Calculated properties

## borophosphosilicate glass with three B and two P to 14 Si (modelled as Si28B6P4O75), one HCl molecule
transition-state theory on rev-vdW-DF2 on r2SCAN+rVV10 geometries results
remark: not checked against measurements; the glass is a bond-switching model; may hold only below about 10^4 Pa; for the intact gas, which may also react with the glass; uncertain by an order of magnitude or more; a real film may be far more permeable; in some cells the gas reacts beyond the saddle, or the top is approximate, as no saddle converged
log10 permeability in mol/(m s Pa) at 25 °C (dilute-gas limit, median of 5 cells): -33.1

## amorphous Si3N4, one Ne atom
transition-state theory on r2SCAN on r2SCAN+rVV10 geometries results
remark: not checked against measurements; a learned potential made the glass; uncertain by an order of magnitude or more; a real film may be far more permeable; in some cells the top is approximate, as no saddle converged
log10 permeability in mol/(m s Pa) at 25 °C (dilute-gas limit, median of 5 cells): -91.3
log10 permeability in mol/(m s Pa) at 200 °C (dilute-gas limit, median of 5 cells): -62.8
log10 permeability in mol/(m s Pa) at 400 °C (dilute-gas limit, median of 5 cells): -48.2
log10 permeability in mol/(m s Pa) at 900 °C (dilute-gas limit, median of 5 cells): -33.5

## amorphous silicon nitride with 20 at.% incorporated H (SiN:H, simulated as Si$_{44}$N$_{62}$H$_{26}$), one He atom
transition-state theory on r2SCAN on r2SCAN+rVV10 geometries results
remark: not checked against measurements; the glass is a bond-switching model; uncertain by an order of magnitude or more; a real film may be far more permeable
log10 permeability in mol/(m s Pa) at 25 °C (dilute-gas limit, median of 5 cells): -26.5
log10 permeability in mol/(m s Pa) at 200 °C (dilute-gas limit, median of 5 cells): -21.7
log10 permeability in mol/(m s Pa) at 400 °C (dilute-gas limit, median of 5 cells): -19.2

## HfSiO$_4$ (amorphous), one Kr atom, at one cell's bottleneck, in a ring of 4 Hf, 2 Si and 6 O atoms, centred 2.04 Å from the nearest atom of the undisturbed glass, closest contact Kr to O 2.67 Å
transition-state theory on r2SCAN+rVV10 results
remark: not checked against measurements; a learned potential made the glass; the top is approximate, as no saddle converged; uncertain by an order of magnitude or more; a real film may be far more permeable
log_10 of the 25 °C dilute-gas permeability through that cell, expressed in mol s⁻¹ m⁻¹ Pa⁻¹: -48.5
log_10 of the 200 °C dilute-gas permeability through that cell, expressed in mol s⁻¹ m⁻¹ Pa⁻¹: -35.9
log_10 of the 400 °C dilute-gas permeability through that cell, expressed in mol s⁻¹ m⁻¹ Pa⁻¹: -29.5
log_10 of the 900 °C dilute-gas permeability through that cell, expressed in mol s⁻¹ m⁻¹ Pa⁻¹: -23.0

## non-crystalline SiCN hydrogenated to 39 at.% H (cell formula Si$_{36}$N$_{22}$C$_{28}$H$_{54}$), one H2O molecule, at one cell's bottleneck, in a ring of 13 Si, 10 C and 3 N atoms, centred 1.92 Å from the nearest atom of the undisturbed glass, closest contact H to H 1.95 Å
transition-state theory on r2SCAN+rVV10 results
remark: not checked against measurements; the glass is a bond-switching model; may hold only below about 10^3 Pa; for the intact gas, which may also react with the glass; uncertain by an order of magnitude or more; a real film may be far more permeable
log_10 of the 25 °C dilute-gas permeability through that cell, expressed in mol s⁻¹ m⁻¹ Pa⁻¹: -18.2

## low-density non-crystalline SiO$_2$, one N2 molecule, at one cell's bottleneck, centred 2.66 Å from the nearest atom of the undisturbed glass, closest contact N to O 2.74 Å
transition-state theory on r2SCAN+rVV10 results
remark: not checked against measurements; the glass is a bond-switching model; what the saddle joins is unconfirmed; the barrier is only a lower bound for its path; one of the path's saddles is unconfirmed, so the barrier may be too low; uncertain by an order of magnitude or more; a real film may be far more permeable
log_10 of the 25 °C dilute-gas permeability through that cell, expressed in mol s⁻¹ m⁻¹ Pa⁻¹: -13.4
log_10 of the 200 °C dilute-gas permeability through that cell, expressed in mol s⁻¹ m⁻¹ Pa⁻¹: -13.6
log_10 of the 400 °C dilute-gas permeability through that cell, expressed in mol s⁻¹ m⁻¹ Pa⁻¹: -13.6
log_10 of the 900 °C dilute-gas permeability through that cell, expressed in mol s⁻¹ m⁻¹ Pa⁻¹: -13.5

## hydrogenated amorphous silicon carbonitride (SiCN:H) with 21% H (modelled as Si46N32C26H28), one Kr atom
transition-state theory on rev-vdW-DF2 on r2SCAN+rVV10 geometries results
remark: not checked against measurements; the glass is a bond-switching model; uncertain by an order of magnitude or more; a real film may be far more permeable
log10 permeability in mol/(m s Pa) at 25 °C (dilute-gas limit, median of 5 cells): -75.0
log10 permeability in mol/(m s Pa) at 200 °C (dilute-gas limit, median of 5 cells): -52.6
log10 permeability in mol/(m s Pa) at 400 °C (dilute-gas limit, median of 5 cells): -41.3

## organosilicate glass (SiCOH) with CH2 as a quarter of its bridges (modelled as Si32C16O48H32), one H2 molecule, at one cell's bottleneck, in a ring of 9 Si, 1 C and 8 O atoms, centred 2.17 Å from the nearest atom of the undisturbed glass, closest contact H to H 2.06 Å
transition-state theory on r2SCAN+rVV10 results
remark: not checked against measurements; the glass is a bond-switching model; uncertain by an order of magnitude or more; a real film may be far more permeable
log_10 of the 25 °C dilute-gas permeability through that cell, expressed in mol s⁻¹ m⁻¹ Pa⁻¹: -20.1
log_10 of the 200 °C dilute-gas permeability through that cell, expressed in mol s⁻¹ m⁻¹ Pa⁻¹: -17.5
log_10 of the 400 °C dilute-gas permeability through that cell, expressed in mol s⁻¹ m⁻¹ Pa⁻¹: -16.2

## AlN (amorphous), one He atom
transition-state theory on rev-vdW-DF2 on r2SCAN+rVV10 geometries results
remark: not checked against measurements; a learned potential made the glass; uncertain by an order of magnitude or more; a real film may be far more permeable; in some cells counted from a lower form of the glass
log10 permeability in mol/(m s Pa) at 25 °C (dilute-gas limit, median of 5 cells): -56.1
log10 permeability in mol/(m s Pa) at 200 °C (dilute-gas limit, median of 5 cells): -40.3
log10 permeability in mol/(m s Pa) at 400 °C (dilute-gas limit, median of 5 cells): -32.4

## hydrogenated amorphous silicon (a-Si:H) containing 10% hydrogen (H$_{12}$Si$_{108}$ supercell), one CO molecule
transition-state theory on rev-vdW-DF2 on r2SCAN+rVV10 geometries results
remark: not checked against measurements; a learned potential made the glass; for the intact gas, which may also react with the glass; may be too low, as a cell with no path isn't counted; uncertain by an order of magnitude or more; a real film may be far more permeable; in some cells the gas is partly an ion, which semilocal DFT favours
log10 permeability in mol/(m s Pa) at 25 °C (dilute-gas limit, median of 2 cells): -46.1
log10 permeability in mol/(m s Pa) at 200 °C (dilute-gas limit, median of 2 cells): -34.8
log10 permeability in mol/(m s Pa) at 400 °C (dilute-gas limit, median of 2 cells): -29.1

## amorphous Si$_{42}$C$_{10}$O$_{64}$ cell representing H-free SiOC with 9 at.% C, one CH4 molecule, at one cell's bottleneck, in a ring of 7 Si and 7 O atoms, centred 2.31 Å from the nearest atom of the undisturbed glass, closest contact H to O 2.12 Å
transition-state theory on r2SCAN+rVV10 results
remark: not checked against measurements; the glass is a bond-switching model; may hold only below about 10^5 Pa; uncertain by an order of magnitude or more; a real film may be far more permeable
log_10 of the 25 °C dilute-gas permeability through that cell, expressed in mol s⁻¹ m⁻¹ Pa⁻¹: -40.9

## organosilicate glass (SiCOH) with one methyl group to three Si (modelled as Si30C10O55H30), one H2O molecule, at one cell's bottleneck, centred 0.85 Å from the nearest atom of the undisturbed glass, closest contact H to O 1.95 Å
transition-state theory on r2SCAN+rVV10 results
remark: not checked against measurements; the glass is a bond-switching model; may hold only below about 10^4 Pa; a lower path may be missing; uncertain by an order of magnitude or more; a real film may be far more permeable
log_10 of the 25 °C dilute-gas permeability through that cell, expressed in mol s⁻¹ m⁻¹ Pa⁻¹: -15.4

## amorphous Si2N2O, one He atom
transition-state theory on r2SCAN on r2SCAN+rVV10 geometries results
remark: not checked against measurements; a learned potential made the glass; uncertain by an order of magnitude or more; a real film may be far more permeable
log10 permeability in mol/(m s Pa) at 25 °C (dilute-gas limit, median of 5 cells): -30.6
log10 permeability in mol/(m s Pa) at 200 °C (dilute-gas limit, median of 5 cells): -24.1
log10 permeability in mol/(m s Pa) at 400 °C (dilute-gas limit, median of 5 cells): -20.9
log10 permeability in mol/(m s Pa) at 900 °C (dilute-gas limit, median of 5 cells): -17.7

## ZrO$_2$ (amorphous), one He atom, at one cell's bottleneck, in a ring of 4 Zr and 4 O atoms, centred 1.62 Å from the nearest atom of the undisturbed glass, closest contact He to O 1.90 Å
transition-state theory on r2SCAN+rVV10 results
remark: not checked against measurements; a learned potential made the glass; uncertain by an order of magnitude or more; a real film may be far more permeable
log_10 of the 25 °C dilute-gas permeability through that cell, expressed in mol s⁻¹ m⁻¹ Pa⁻¹: -40.5
log_10 of the 200 °C dilute-gas permeability through that cell, expressed in mol s⁻¹ m⁻¹ Pa⁻¹: -30.5
log_10 of the 400 °C dilute-gas permeability through that cell, expressed in mol s⁻¹ m⁻¹ Pa⁻¹: -25.4

## GeS$_2$ (amorphous), one Ar atom, at one cell's bottleneck, centred 2.48 Å from the nearest atom of the undisturbed glass, closest contact Ar to S 3.02 Å
transition-state theory on r2SCAN+rVV10 results
remark: not checked against measurements; a learned potential made the glass; the top is approximate, as no saddle converged; uncertain by an order of magnitude or more; a real film may be far more permeable
log_10 of the 25 °C dilute-gas permeability through that cell, expressed in mol s⁻¹ m⁻¹ Pa⁻¹: -26.2
log_10 of the 200 °C dilute-gas permeability through that cell, expressed in mol s⁻¹ m⁻¹ Pa⁻¹: -21.7
log_10 of the 400 °C dilute-gas permeability through that cell, expressed in mol s⁻¹ m⁻¹ Pa⁻¹: -19.4

## porous organosilicate glass (SiCOH) with a CH3:Si ratio of 2:3 (Si$_{27}$C$_{18}$O$_{45}$H$_{54}$ model), one HF molecule, at one cell's bottleneck, centred 2.59 Å from the nearest atom of the undisturbed glass, closest contact H to O 2.27 Å
transition-state theory on r2SCAN+rVV10 results
remark: not checked against measurements; the glass is a bond-switching model; may hold only below about 10^4 Pa; a lower path may be missing; uncertain by an order of magnitude or more; a real film may be far more permeable
log_10 of the 25 °C dilute-gas permeability through that cell, expressed in mol s⁻¹ m⁻¹ Pa⁻¹: -10.0